r2SCAN, quasi-harmonic to first order predicts that YGeAsO<sub>6</sub> [P312] has a r2SCAN Grüneisen parameter γ at 300 K of 0.95 and a constant-volume thermal pressure coefficient at 300 K from the r2SCAN functional of 2.47 MPa/K. r2SCAN, quasi-harmonic to first order gives YAgO<sub>2</sub> [P6<sub>3</sub>/mmc] a r2SCAN Grüneisen parameter γ at 300 K of 0.59, a constant-volume thermal pressure coefficient at 300 K from the r2SCAN functional of 1.23 MPa/K, an axial thermal expansivity along a at T = 300 K from r²SCAN of 4.6 10⁻⁶/K, an α<sub>b</sub> (300 K, r2SCAN) of 4.6 10⁻⁶/K and an α<sub>c</sub> (300 K, r²SCAN) of 1.9 10⁻⁶/K.